DFT results

- Nb₂AlN (space group P3̄m1, trigonal): r2SCAN formation energy -0.69 eV per atom
- NaB2F7 (space group P21): r2SCAN formation energy -3.10 eV per atom